formula & space group & system & functional & remark & result \\
\hline
wurtzite GaN & P6$_{3}$mc & Ag$_{Ga}$, spin-polarized, total moment 1 μB at charge state -1 and 0 μB at charge state -2, not the lowest-energy structure but a metastable one at charge state -1 & r2SCAN + one-dimensional multiphonon theory with HSE06 coupling & the carrier changes its orbital on the way; from an extrapolated curve; other routes probably dominate; depends on where the coupling is taken; such values missed their lab check badly, and real capture can be far faster & direct multiphonon-emission cross section for valence-band hole capture at room temperature, q = -2 6.4e-19 cm² \\
cubic Pt & Fm-3m & unsupported Ø 0.63 nm nanowire with [100] axial orientation, made, 8 atoms per unit cell, T = 300 K, transport along the wire axis & r2SCAN on rescaled PBEsol geometries & not checked against measurements; very sensitive to the Fermi level & ballistic conductance G$_{b}$ 3.05 G₀; Sharvin conductance per unit cross section G$_{Sh}$/A 0.760 ×10¹⁵ S/m²; ballistic conductance per unit area relative to bulk 0.368; σ/σ$_{bulk}$ (same constant τ) 0.205 \\
monoclinic HfO2 & P21/c & Ta on Hf's site, charge +1, no free-carrier scattering, averaged over directions & PBEsol (partly with r2SCAN force constants) + T-matrix and Boltzmann transport & the same calculation in r2SCAN missed its lab check on dopants that give free carriers; the defect's scattering is probably a little low; the change in the bonds probably reaches beyond the atoms calculated; the host's anharmonic force constants fit less well than usual & lattice thermal conductivity (LTC) with 1 × 10^17 defects/cm^3 at room temperature 13.1 W/m·K; phononic thermal conductivity at room temperature with 1 × 10¹⁸ defects per cubic centimeter 13.1 W/m·K; phonon contribution to the thermal conductivity at room temperature with 1 × 10¹⁹ defects per cm³ 13.1 W/m·K; phononic thermal conductivity at room temperature with 1 × 10²⁰ defects per cubic centimeter 12.9 W/m·K; k$_{L}$ (300 K, defect conc. 1e21 cm⁻³) 11.2 W/m·K \\
polar Pca2_1 ZrO$_{2}$(001) slab between the N faces of two VN(111) electrodes shorted together & - & 8-cation-layer film, NaCl-type VN coherently strained to it, single domain, atomically abrupt interfaces, cubic fluorite as the polarization reference & RPBE on r2SCAN+rVV10 geometries & the same calculation in r2SCAN+rVV10 missed its lab check; the electrode is strained by up to 5.0%; an electrode reconstructed; includes any change in the interface's bonding & electron barrier with polarization pointing away from the electrode minus that with it pointing toward the electrode -0.47 eV \\
monoclinic CuAl & C2/m & Cu$_{i}$, most favourable hollow-site position identified, excluding dumbbell configurations, for the cell choice with β = 125° & DFT (r2SCAN) & - & point-defect relaxation volume from a 100-site supercell calculation 8.0 Å3; Bader net charge of the copper interstitial -1.70 e \\
wurtzite AlN & P6$_{3}$mc & Si$_{N}$, charge +1, spin 1, about Cs symmetry, nucleus: Si with 4 Al at 2.26 to 2.41 Å, part of the defect and with the most spin & DD-PBE0 on HSE06 geometries & - & net spin within the atom's Voronoi cell 0.956 electrons \\
polar orthorhombic (Pca21) HfO2 with Si on 6.25% of the cation sites and uncompensated vacancies on 1.56% of the O sites & - & stress-free, one quasi-random Hf30Si2O63 cell, uniform polarization reversal through the tetragonal structure & r2SCAN+rVV10 & this method missed its lab check; the tetragonal structure is distorted; real films switch at far lower fields & forward intrinsic coercive field (maximum-slope estimate from the switching path) 12.0 MV/cm; intrinsic E$_{c}$ from the steepest slope of the path (backward) 8.9 MV/cm \\
Σ3 (110) twist grain boundary in CsCl-type IrAl & - & - & r2SCAN + Landauer transport & this method missed its lab check on pure metals' clean boundaries; may not be converged & specific resistance (resistance × area) 10.9 fΩ m²; average reflection probability R 77.1 %; conductance per area from the Landauer formula 0.07069 ×10¹⁵ S/m² \\
antipolar Pbca ZrO$_{2}$ (100) slab in vacuum (8 cation layers) & - & pristine surface, indexed using lattice parameters 10.1, 5.3 and 5.1 Å & r2SCAN+rVV10 & not checked against measurements & ECoN in cation layer 1 from the surface (mean of both sides) 5.4; ECoN in cation layer 2 from the surface (mean of both sides) 6.8; ECoN in cation layer 3 from the surface (mean of both sides) 6.9; ECoN in cation layer 4 from the surface (mean of both sides) 6.8 \\
HfO$_{2}$:Al (Pca2₁, 6.25% cation-site substitution, 1.56% of O sites vacant for charge balance) & - & ε$_{xx}$ = ε$_{yy}$ = 0% referred to the polar phase's (111) plane, this phase's own lowest-energy orientation, one SQS realization, Hf$_{30}$Al$_{2}$O$_{63}$ & HSE06 on r2SCAN+rVV10 geometries & not checked against measurements & energy relative to the polar orthorhombic Pca2_1 film 0.0 meV per formula unit \\
the aqueous cleavage of the Sn-O bond of Sn(OH)3-OSn(OH)2CH3 (a cluster model of a tin-oxo resist) by OH⁻ & - & 3 further explicit waters, etchant at 1 mol/L, hydrolysis & LC-ωPBE-D3(BJ)/SMD//B3LYP-D4 & this method missed its lab check; the metal has fewer neighbors than in many solids, so may react far more easily than its film; the metal may hold too few waters; ωB97M-V's barriers on metals are below measured ones; forms with a further bridge, which can be much lower, were left out & effective activation Gibbs energy at 25 °C (maximum rise above the lowest preceding minimum, reactants included) 26.3 kJ mol⁻¹; log10 of the Eyring rate constant per bond (s⁻¹) at 25 °C and 1 M etchant 8.2 \\
N(CH$_{3}$)$_{2}$/Mo(321) & - & cell cross-section 1.11 nm^2 & rev-vdW-DF2 & a forced packing, past saturation & adlayer energy of formation normalized per adsorbate, 7.2 adsorbates per nm², reference gases CH$_{4}$, NH$_{3}$ and H$_{2}$ 1.53 eV; adlayer energy of formation normalized per adsorbate, 8.1 adsorbates per nm², reference gases CH$_{4}$, NH$_{3}$ and H$_{2}$ 2.07 eV \\